Zr on a lattice site in Mo was studied in RPBE (remark: the same calculation in PBEsol missed its lab check), where its defect relaxation volume equals 5.0 Å3, its rate of change of formation energy with (110) in-plane biaxial tensile strain equals -86 meV/% and its strain derivative of the defect formation energy under uniaxial tension along [100] equals -38 meV/%.
Within DFT (r2SCAN), o-HfO2 (Pca2₁, polar) ((101) film at -2% biaxial strain, uniform polarization reversal with the polar and spacer layers swapping roles) (remark: the same calculation in r2SCAN+rVV10 missed its lab check; real films switch at far lower fields) is found to have an Ec (intrinsic, max. path slope, forward) of 9.7 MV/cm and an ideal coercive field from the steepest point of the switching energy profile, backward of 9.7 MV/cm.
Within detailed balance with unit sticking on RPBE//rev-vdW-DF2, C2H2 on Ru(10-11) (remark: the same calculation in rev-vdW-DF2 missed its lab check on binding energies) is found to have a log10 of the desorption rate constant in s⁻¹ at 200 °C of -10.7, a log10 of the desorption rate constant in s⁻¹ at 300 °C of -5.9 and a log10 of the desorption rate constant in s⁻¹ at 400 °C of -2.6.
the reaction CH2OH* → HCHO* + H* on Ir(111) was studied in harmonic transition-state theory on RPBE//rev-vdW-DF2, where its decadic logarithm of the forward rate coefficient in s⁻¹ at 200 °C equals 6.4, its decadic logarithm of the forward rate coefficient in s⁻¹ at 300 °C equals 7.5, its decadic logarithm of the forward rate coefficient in s⁻¹ at 400 °C equals 8.3 and its log10(k_rev/s⁻¹) at 300 °C, per site at unit coverages equals 7.6.